| Formula | Space group | System | Theory | Remark | Surface energy per unit area [J/m^2] |
|---|---|---|---|---|---|
| Ca3PdIn3Ge2 | No. 189 | (10-10)-oriented surface, 12.6 Å thick | HSE | doubtful: it includes the strain energy of another functional's geometry | 0.9 |